A two-dimensional crystal of GeBi2Te4 (+1% in-plane biaxial strain) was studied in PET-OMat-S (machine-learned potential) (remark: without LO-TO splitting), where its highest phonon wavenumber at q = 0 (without LO–TO splitting) equals 144 cm^-1.
A two-dimensional crystal of BiSbCl6 was studied in DFT-PBEsol (remark: without LO-TO splitting), where its highest phonon wavenumber at q = 0 (without LO–TO splitting) equals 264 cm^-1.
Within DFT (LDA), tetragonal CoAl3 [P4/mmm] (biaxially strained by +1.6% in the (001) plane) (remark: without LO-TO splitting) is found to have a highest phonon wavenumber at q = 0 (without LO–TO splitting) of 318 cm^-1.
Within MACE-MPA-0+D3(BJ) (machine-learned potential), monoclinic Ge3Zn5O8 [Pm] (remark: without LO-TO splitting) is found to have a highest phonon wavenumber at q = 0 (without LO–TO splitting) of 628 cm^-1.
Within DFT (LDA), trigonal SrCd2As2 [P-3m1] (remark: without LO-TO splitting) is found to have a highest phonon wavenumber at q = 0 (without LO–TO splitting) of 183 cm^-1.
cubic SrHfO3 [Pm-3m] (at 4 GPa) was studied in DFT-PBE (remark: without LO-TO splitting), where its highest phonon wavenumber at q = 0 (without LO–TO splitting) equals 599 cm^-1.
TiSiN2O [Cc] (+2.4% biaxial strain in the (001) plane, other dimensions held) was studied in DFT-PBEsol (remark: without LO-TO splitting), where its highest phonon wavenumber at q = 0 (without LO–TO splitting) equals 894 cm^-1.
orthorhombic VTiSi2 [Cmmm] was studied in PET-OMAD-S (machine-learned potential) (remark: without LO-TO splitting), where its highest phonon wavenumber at q = 0 (without LO–TO splitting) equals 397 cm^-1.
tetragonal ordered AgI0.5Br0.5 [P4/nmm] was studied in PBE+D3 (remark: without LO-TO splitting), where its highest phonon wavenumber at q = 0 (without LO–TO splitting) equals 136 cm^-1.
Within DFT (LDA), SnGeSe2 [Pmc21] (-4.5% uniaxial strain along [100]) (remark: without LO-TO splitting) is found to have a highest phonon wavenumber at q = 0 (without LO–TO splitting) of 220 cm^-1.
Within DFT-PBE, trigonal ordered Sn0.5Ge0.25Si0.25 [P3m1] (pressure: 1.5 GPa) (remark: without LO-TO splitting) is found to have a highest phonon wavenumber at q = 0 (without LO–TO splitting) of 336 cm^-1.
Within MACE-MPA-0 (machine-learned potential), trigonal Pb3Hf2SnO9 [P3m1] (remark: without LO-TO splitting) is found to have a highest phonon wavenumber at q = 0 (without LO–TO splitting) of 740 cm^-1.